Simulation summary

arsenic replacing silicon at the sevenfold interface between CoSi2(001) and Si(001), 0.84×10¹⁴ cm⁻² / r²SCAN (remark: an idealized interface; this method failed its lab check) / electron Schottky barrier height shift, doped minus undoped: -0.22 eV
carbon replacing silicon at the interface between ZrSi2(010) and Si(001), 1.69×10¹⁴ cm⁻² / r²SCAN (remark: another sort of site lies lower; a lone dopant may differ; an idealized interface; this method failed its lab check) / electron Schottky barrier height shift, doped minus undoped: 0.12 eV
NiSi(212)/Si(001) interface with Pt substituted for Ni, 1.69×10¹⁴ cm⁻² / r²SCAN (remark: an idealized interface; this method failed its lab check) / electron Schottky barrier height shift, doped minus undoped: 0.01 eV
Te in place of N at the interface of Pd(001) on GaN(0001), 0.71×10¹⁴ per cm² / r²SCAN (remark: an idealized interface; this method failed its lab check on Si and Ge) / electron Schottky barrier height shift, doped minus undoped: -0.11 eV